First-principles data

We ran r²SCAN+rVV10 on the (10-11) facet of rhombohedral Ta₅Ni₈ [R-3m] (t_film = 4.1 Å) and found that its density of electronic states g(E) within roughly 0.2 eV on either side of the Fermi level is 1.155 states/eV per atom.
We ran r2SCAN on the Mn_Mg defect in tetragonal MgTi [P4/nmm] (1-in-18 replacement) (remark: doubtful) and found that its cell spin magnetic moment is 3.485 μ_B.
When tetragonal La₂PdPtGa₄Al₈ [I4/mmm] is calculated with HSE06, the enthalpy of formation is -0.8 eV per atom.
When tetragonal VPt₁₂Au₃ [P4/mmm] is calculated with r²SCAN+SOC, the density of electronic states g(E) within roughly 0.4 eV on either side of the Fermi level is 0.993 states/eV per atom.
When an isolated sheet of monoclinic ScGeTe₃ [P2₁/m] (1-layer) is calculated with r2SCAN, the work function φ is 5.4 eV.
When the Cr_Al defect in Ta₂AlC MAX phase (1-in-8 replacement) is calculated with PBEsol, the substitution energy is 1.9 eV.
When a sheet of NbMo2Se4Te2 is calculated with OFR2, the work function φ is 5.1 eV.
When a (0001) film of Ir4Co (about 11 Å thick ({111} on the underlying cubic axes), with Pt for the outermost Ir) is calculated with PBEsol, the work function φ is 5.7 eV.